Computed values

compound & case & method & remark & core-level As 3d5/2 binding energy (from the vacuum level of the adsorbate-free surface, calibrated to one measured line) [eV] \\
\hline
pristine GaAs (110) facet & surface As atom (bonded to Ga, and to F and Cl of the adsorbate; 2.0 Å above the adsorbate-free surface's top heavy atom) beside reacted ClF3 (split into Cl (on As), F (on As) and 2 × F (on Ga)), surface coverage 0.74 nm⁻² & PBEsol ΔSCF on r2SCAN+rVV10 geometries & its lab check passed, but had no case like this; its calibration, in a metal, may not carry over; other products may be lower & 47.76 \\